First-principles data

amorphous Hf0.3333O0.6667, K_i defect, mean over sites, Fermi level at the valence band's top, against bcc K by r2SCAN meta-GGA (remark: the same calculation in HSE06 failed its lab check; a learned potential made the glass) → formation energy for q = +1 -2.86 eV, formation energy for q = 0 1.13 eV